First-principles data

formula, symmetry, system, theory, remark, result
"initially bare wurtzite ZnO(10-10), then modified (O replaced by 2 F: 6.0 per nm²)", -, "recoil ejection of ZnF from the surface, kick along the outward normal to the group ZnF as a whole with ligands that it shared with its neighbours, which has 1 Zn-O, 2 Zn-F and 1 F-Zn bonds to the surface and whose Zn lies 0.75 Å below the highest atom, 1.34 nm² cell at 0 K, one trajectory after a recoil of 12.09 eV, the departing fragment being the kicked atoms with any ligands that hung on them, less any that have broken away", r2SCAN molecular dynamics, "may be off, as the trajectory didn't conserve energy well", rise of the departing fragment at a time of 9.93 fs 0.52 angstrom; rise of the departing fragment at a time of 20.69 fs 1.04 angstrom; rise of the departing fragment at a time of 31.98 fs 1.56 angstrom; rise of the departing fragment at a time of 44.39 fs 2.07 angstrom; rise of the departing fragment at a time of 58.72 fs 2.58 angstrom; rise of the departing fragment at a time of 73.52 fs 3.01 angstrom
amorphous In-Ga-Zn oxide (In:Ga:Zn = 3:1:1), -, "O atom (bonded to 4 In; to 3 In without the defect; 3.55 Å from the defect) at interstitial H (charge -1; as a hydroxyl; nearest metals Zn at 2.5 Å, In at 2.6 Å, In at 2.6 Å, Ga at 2.6 Å and In at 2.9 Å)", DFT-r2SCAN, "such values missed their lab check; a learned potential made the glass; metals trap two of the electrons, and in HSE06 such forms are almost never as stable as charge +1; includes a lasting rearrangement of the glass", C_Q (e²qQ/h) of ¹⁷O 4.44 MHz; asymmetry parameter of the nuclear quadrupole interaction 0.72
diamond-cubic germanium, -, "complex of substitutional S and substitutional Al, at the measured lattice, charge 0, spin 1/2, about C3v symmetry, nucleus: Ge with 4 Ge at 2.45 to 2.46 Å, 2.45 Å from the atom with the most spin, mean of 6 alike", DFT-HSE06, the cell is far too small for this state; sensitive to the k-mesh; the isotropic part lacks core polarization, "principal HFCC A(⁷³Ge), smallest in magnitude -4.83 MHz; ⁷³Ge hyperfine principal value A2 (ordered by magnitude) -5.32 MHz; principal component of A(⁷³Ge) with the largest absolute value -6.35 MHz"
a-GaZnO (Ga:Zn = 1:2), -, "21 O atoms (those within 4 Å of the defect) at an O vacancy with one H 4.0 Å away (charge -1; as H on metal; the missing O was bonded to 1 Ga and 2 Zn; the metals nearest to the vacant site are Zn at 1.4 Å, Zn at 1.7 Å, Ga at 2.1 Å, Ga at 3.1 Å and Zn at 3.2 Å)", DFT-r2SCAN, "not checked against measurements; a learned potential made the glass; metals trap two of the electrons, and in HSE06 such forms are almost never as stable as charge +1; without the cell's charged background, about 0.2 eV higher per unit of positive charge", mean initial-state ΔEB(O 1s) relative to the same atoms with no defect 0.04 eV
amorphous InGaZnO_x (In/Ga/Zn molar ratio 1/2/1), -, "Ga atom (bonded to 4 O; 3.01 Å from the defect) at an O vacancy holding one H (charge +1; as H on metal; the missing O was bonded to 2 Ga and 1 Zn; nearest metals Ga at 1.6 Å, Zn at 2.6 Å, Ga at 2.7 Å, Ga at 2.9 Å and Ga at 3.1 Å)", LAK on r2SCAN geometries, such values missed their lab check; a learned potential made the glass, C_Q (e²qQ/h) of ⁷¹Ga 11.2 MHz
InGaZnO4 (amorphous), -, "reaction In-O + H2S → In-SH + H-O of one molecule with one In-O bond, at one 2.07 Å bond picked for a low transition state and for a low product, with the attacked In bonded to 5 O, and the leaving O to 1 Zn, 2 Ga and 1 In at angles of 93°, 117° and 129° to the bond, in the product", r2SCAN+rVV10, a learned potential made the glass; other bonds change too; the molecule splits at another bond first; the attacked bond doesn't fully break, In–O distance (attacked atom to leaving atom) 2.21 angstrom; internuclear distance r between the attacked indium and the sulfur of the attacking molecule 2.75 angstrom; r(S_mol···H_transferred) 3.99 angstrom; O(leaving)–H(transferred) distance 1.00 angstrom
h-boron nitride, No. 194, "complex of the B vacancy and B-site Si, at the measured lattice, charge -1, spin 1/2, about C1 symmetry, nucleus: N with 3 B at 1.44 to 1.47 Å, 2.44 Å from the atom with the most spin", r2SCAN on HSE06 geometries, in a test radical the isotropic part was over 25% off the all-electron value, ¹⁴N Fermi contact hyperfine constant 11.8 MHz; dipolar hyperfine coupling T of ¹⁴N (A∥ = A_iso + 2T) 1.95 MHz
magnesium aluminium oxide spinel, -, "interstitial Si, in the growth that favours it most, with chemical potentials relative to the elements of 0 eV for Si", r2SCAN with HSE06 band edges, a lower state may be missing; the guest may have taken a host atom's site; an unsure finite-size correction; not checked against measurements, defect formation energy at the valence band maximum (q = +4) -10.15 eV; midgap formation energy 4.22 eV